{"compound": "initial TS of Ga–As bond oxidation in Ga(OH)2(H2O)–AsH2 (GaAs cluster model) by H2O2 in aqueous solution", "system": "3 further explicit waters, etchant at 1 mol/L, multistep oxidation; at this point: Ga-O forms, Ga-O breaks and 3 H transfers", "method": "B3LYP-D4/C-PCM", "Ga-As distance (bond to the leaving group) [Å]": 2.428, "magnitude of the imaginary frequency [cm-1]": 509, "Ga-O distance (forming bond) [Å]": 2.004, "angle between the forming bond and the bond to the leaving group [degrees]": 103}